Calculated properties

Within r2SCAN+rVV10 on r2SCAN geometries, brittle cleavage on a (0001) plane containing an interstitial fluorine layer in Ru (P63/mmc) (F coverage 3.95 atoms nm⁻² or 1 per 4 primitive 1×1 cells, no net cell charge, cleavage through a 2.13 Å interlayer gap) (remark: not checked against measurements) is found to have a change in the work of rigid separation from the pure host value, per fluorine atom of -3.85 eV, a maximum traction under rigid separation (estimated at the r2SCAN peak-traction opening) of 28.9 GPa and a relative change in peak traction compared with the pure crystal, estimated at the r2SCAN peak opening of -31.3 %.